Calculated properties

| Crystal | System | Theory | Remark | H binding energy with E_F at the conduction band edge of a-InGaZnO4 (free-atom reference, positive = bound) [eV] |
|---|---|---|---|---|
| an O vacancy with added H near the interface of amorphous SiO2 on amorphous InGaZnO4 (model 2) | 0.5 Å into the amorphous InGaZnO4 from interface 2 | HISS | one site in one model; the defect moves or rebonds away from this site; a lower structure may be missing; not checked against measurements | 2.72 |